DFT results

compound & symmetry & theory & mean atomic volume [Å^3/atom] \\
\hline
tetragonal TaV2Ge2 & P4/mbm & PET-OMAD-S (machine-learned potential) & 15 \\
WCo2Pt & Cmcm & MACE-MPA-0 (machine-learned potential) & 13 \\